- vacuum-separated Hf0.5Zr0.5O2 (010) slab containing 6 cation planes and constructed from the non-centrosymmetric orthorhombic structure (space group Pca2_1), polar axis c, Hf and Zr in alternate planes, 2×1 cell, bare, doped with 2 La for Hf and 1 O vacancy per 53 Å² cell, dopants in the second cation layer: LDA on r2SCAN+rVV10 geometries (remark: the same calculation in r2SCAN+rVV10 missed its lab check; includes a move of the O vacancy to the surface; the doped film is only metastable with the dopants in the middle) ΔE_seg referenced to the film's central layers (negative if exothermic) 0.036 eV per La
- freestanding (101)-oriented tetragonal ZrO2 (P42/nmc) thin film with a thickness of 6 cation layers, indexed on a 3.6 × 3.6 × 5.2 Å cell, with 2 H2O taken up on each face, doped with 1 La for Zr and 1 interstitial H per 45 Å² cell, dopants in the outermost cation layer: one-shot HSE06 on r2SCAN+rVV10 orbitals and geometries (remark: the same calculation in r2SCAN+rVV10 missed its lab check; includes a lasting rearrangement of the host) ΔE_seg referenced to the film's central layers (negative if exothermic) -1.674 eV per La
- a free-standing (110) film of 6 cation layers cut from rutile (P42/mnm) GeO2, 2×1 cell, bare, doped with 2 La for Ge and 1 O vacancy per 36 Å² cell, dopants in the outermost cation layer: one-shot HSE06 on r2SCAN+rVV10 orbitals and geometries (remark: the same calculation in r2SCAN+rVV10 missed its lab check) ΔE_seg referenced to the film's central layers (negative if exothermic) -0.798 eV per La
- unsupported (001) nanosheet comprising 6 cationic layers of antipolar Pbca-HfO2, hkl with respect to a = 10.0 Å, b = 5.2 Å, c = 5.0 Å, bare surfaces, 1 La on Hf sites and 1 interstitial H per 52 Å² supercell, dopants in the first cation layer: r2SCAN+rVV10 (remark: this method missed its lab check; includes a rearrangement of a face with the dopants in the middle) ΔE_seg referenced to the film's central layers (negative if exothermic) -2.792 eV per La
- free-standing slab model of the anatase (I41/amd) TiO2 (101) surface containing 6 cation layers, bare 2×1 supercell of 39 Å² with 2 La substituting for Ti and 1 O vacancy, dopants in cation layer 2 from the surface: r2SCAN on r2SCAN+rVV10 geometries (remark: the same calculation in r2SCAN+rVV10 missed its lab check) ΔE_seg referenced to the film's central layers (negative if exothermic) -0.011 eV per La
- free-standing α-Al2O3(01-12) slab (corundum, R-3c) with 8 cation layers, bare (2×2) cell, 1 La_Al per 97 Å², dopants in the outermost cation layer, indexed on a 4.8 × 4.8 × 13.0 Å cell: r2SCAN+rVV10 (remark: this method missed its lab check) ΔE_seg referenced to the film's central layers (negative if exothermic) -4.894 eV per La
- substrate-free film of 6 cation layers cut parallel to (10-10) from a wurtzite-type AlN crystal (P63mc), 3×2 lateral cell (92 Å²), no adsorbates, 1 substitutional La at Al sites, dopants in cation layer 1 from the surface: LDA on r2SCAN+rVV10 geometries (remark: the same calculation in r2SCAN+rVV10 missed its lab check) ΔE_seg referenced to the film's central layers (negative if exothermic) -3.816 eV per La